Simulation summary

formula, symmetry, case, functional, remark, result
KCdAs, No. 129, -, r2SCAN+rVV10, -, shear modulus G 18 GPa; elastic modulus 46 GPa
LaNi4Ge, No. 65, -, r2SCAN meta-GGA, -, E_f -0.42 eV per atom
Ca16Cr15WO48, No. 2, -, r2SCAN+U, -, shear modulus G 105 GPa; elastic modulus 266 GPa
GaSb24As7S48, Cm, -, r2SCAN+D4, -, volumetric mass density 4.26 g/cm3; ΔE vs. competing phases 24 meV/atom
(10-1) Li15AgTa16O48 surface, No. 2, -, r2SCAN meta-GGA, perhaps lowered by a distortion, surface energy per unit area 0.89 J m⁻²
Mn3Zn11, Immm, (010) surface, r2SCAN meta-GGA, -, non-dissociative H2O adsorption energy with the r2SCAN functional -0.37 eV
ZrMo2O8, P-3m1, -, G0W0 with spin-orbit coupling, -, computed energy gap 5.24 eV
(100) Zr4BN3 surface, No. 221, -, the study of adsorption in HSE06 (starting from r2SCAN's structures), -, hybrid-DFT (HSE06) adsorption energy for *H -0.44 eV
PrSnGe, No. 63, -, r2SCAN+rVV10, -, shear modulus G 43 GPa; elastic modulus 108 GPa
Y2AuGe, Amm2, -, "derived from r2SCAN, and from the RPA on the lowest face (on RPBE's orbitals, with r2SCAN's relaxation)", -, Gb/γ_s with b the interatomic spacing and γ_s from the RPA 12.8
ZnCN2, I-42d, -, HSE06 hybrid DFT, -, computed min. direct gap 5.24 eV; volumetric mass density 3.26 g/cm3; ΔE vs. competing phases -85 meV/atom
Sr2(O2)F2, C2/m, -, DD-r2SCANH with spin-orbit coupling, -, computed energy gap 7.59 eV
(130) Bi3GaO6 surface, No. 36, -, r2SCAN meta-GGA, -, surface energy per unit area 0.43 J m⁻²
HoSbTe3, No. 160, -, HSE06 hybrid DFT, 4f levels left out, computed min. direct gap 1.10 eV; computed SOC-corrected band gap 0.59 eV
ZrTi3O8, No. 65, "neutral O monovacancy, O-rich chemical potentials", r2SCAN+U, -, energy of formation 5.05 eV
(10-17) Nb7Rh6 surface, No. 166, -, r2SCAN meta-GGA, -, work function 4.21 eV